First-principles data

At the TASK on r2SCAN geometries level, rutile GeO2 (P42/mnm) containing 2.2×10²¹ cm⁻³ substitutional F on O sites (3.12% site fraction) (periodic neutral impurities, r2SCAN lattice of the undoped host, spin-orbit coupling neglected) (remark: not checked against measurements) shows an EF − EC (rigid-band approximation, undoped host at the same electron concentration) of 1.492 eV and a g(EF) of the undoped host in the rigid-band model at equal electron concentration of 3e+21 per eV per cm³.